Calculated properties

When LaRhGe3 (space group I4mm) (r2SCAN structure) is calculated with LAK + Boltzmann transport with a constant relaxation time (remark: the same calculation in r2SCAN missed its lab check on Hall coefficients for a constant mean free path), the low-field ordinary Hall constant at 295 K for a field applied along the a direction (positive if hole-like) is 2.26 ×10⁻¹⁰ m³/C, the ordinary weak-field Hall coefficient at 295 K with the field along the c axis (negative for electron-like carriers) is 5.03 ×10⁻¹⁰ m³/C and the directional mean of the ordinary Hall coefficient for ω_cτ ≪ 1 at 295 K (R_H < 0 for electrons) is 3.18 ×10⁻¹⁰ m³/C.